DFT results

When a Cd substitutional on Mg (Cd_Mg) (next to 4 Ir, 4 Li and 6 Mg) in IrMgLi2 (P-43m) (1 in 8) is calculated with r2SCAN, the lattice constant a is 6.158 Å, the mean distance from the doped site to its 14 nearest neighbours is 2.923 Å and the change in volume per atom is 0.235 %.
When In4GaP2Sb3 (P1) is calculated with r2SCAN, the lattice constant a is 4.383 Å, the lattice constant b is 6.192 Å and the lattice constant c is 11.62 Å.
We ran r2SCAN on YLuS3 (Cmcm) and found that its lattice constant a is 3.772 Å, its lattice constant b is 12.42 Å, its lattice constant c is 9.408 Å, its density is 5.427 g/cm³, its mean distance to the nearest neighbour is 2.659 Å and its mean distance from Lu to its 6 nearest neighbours is 2.658 Å.
We ran r2SCAN on a Sb substitutional on Ca (Sb_Ca) in rock-salt CaO (Fm-3m) (1 in 16) and found that its lattice constant a is 4.811 Å, its mean distance from the doped site to its 6 nearest neighbours is 2.417 Å and its change in volume per atom is 1.024 %.